| Compound | Symmetry | Method | Remark | net spin moment [μB per atom] | measured |
|---|---|---|---|---|---|
| PaRb2Se6Ta | P63mc, hexagonal | DFT-PBEsol | - | 0.0 | - |
| hessite (silver telluride) | - | DFT-PBEsol | - | 0.0 | - |
| NPt2Zr4 | Fd-3m, cubic | DFT (r2SCAN) | - | 0.0 | - |
| Co2MgNi3O8 | R-3m, rhombohedral | DFT (r2SCAN) | - | 0.3 | - |
| antimony(III) oxide | Imm2, orthorhombic | DFT-PBE | - | 0.0 | - |
| AsLaORu | P4/nmm, tetragonal | DFT (r2SCAN) | - | 0.0 | - |
| Ba2S3Zn | Pnma, orthorhombic | r2SCANh | - | 0.0 | - |
| AlCo3Zr2 | P-3m1, trigonal | DFT (r2SCAN) | - | 0.3 | - |
| KBeH3 | C2/m | hybrid DFT (HSE06) | - | 0.0 | - |
| Gd2O | Pn-3m, cubic | DFT (r2SCAN) | - | 0.0 | - |
| Cu2MgMn3O8 | R-3m, rhombohedral | r2SCAN+rVV10 | - | 0.6 | CuMg0.5Mn1.5O4 (alloy, spinel, Fd-3m): saturation moment per atom = 0.489 μB (4.2 K, treated at 900 C in O2, cooled very slowly) |
| PrAuGe | P63mc | DFT-PBE | 4f moments left out | 0.0 | - |
| As6LaMg7Na | P312, trigonal | DFT (r2SCAN) | - | 0.0 | - |
| NaGa3Te5 | P1 | HSEsol | - | 0.0 | - |
| Sn | Ia-3 | DFT (r2SCAN) | - | 0.0 | - |
| PaTaO5 | Pmma | DFT (r2SCAN) | - | 0.0 | - |
| MgS2O7 | P1 | hybrid DFT (HSE06) | - | 0.0 | - |
| BaYCo2O5 | P4mm | r2SCAN+U | the magnetic order is undecided | 0.2 | - |
| NbS2Sc | P63/mmc, hexagonal | DFT (r2SCAN) | - | 0.0 | - |
| Cs2CuO3 | C2/c | DFT (r2SCAN) | - | 0.5 | - |
| celestine (strontium sulfate) | - | DFT (r2SCAN) | - | 0.0 | - |
| PrCo4Ni | P-6m2 | DFT (r2SCAN) | 4f moments left out | 1.1 | - |
| Br3LiPb | R3c, rhombohedral | DFT (r2SCAN) | - | 0.0 | - |
| Cu2SnTe3 | Cc | r2SCAN+rVV10 | - | 0.0 | - |
| CoNa2O4Ti | P2/c, monoclinic | DFT (r2SCAN) | - | 0.4 | - |
| Ag2InZr | Fm-3m, cubic | DFT (r2SCAN) | - | 0.0 | - |
| bromine monofluoride | P1, triclinic | r2SCAN+rVV10 | - | 0.0 | - |
| IrLa2Si2 | P4/mbm, tetragonal | DFT-PBE | - | 0.0 | - |
| BiCrOS2 | Pnma | DFT-PBE | - | 0.0 | - |
| CaMnZnGe2 | I-4m2 | DFT (r2SCAN) | - | 0.8 | - |
| Co2MnNPt | P4/mmm, tetragonal | DFT (r2SCAN) | - | 1.5 | - |
| B2BaCIr2 | I4/mmm, tetragonal | DFT (r2SCAN) | - | 0.0 | - |